We ran DFT-r2SCAN on N substituting for O in KPtO6I (P312) (1 in 18) and found that its net spin moment of the cell is 1 μB and its largest spin moment on one atom is 0.644 μB.
We ran DFT-PBEsol on a neutral Ga vacancy defect (site 3 of 4) in Ga4Al2BP7 (R3m) (56-atom cell) (remark: doubtful: the moment doesn't fit the electron count, so bands are partly filled on this k-mesh) and found that its net spin moment of the cell is 1.107 μB and its largest spin moment on one atom is 0.258 μB.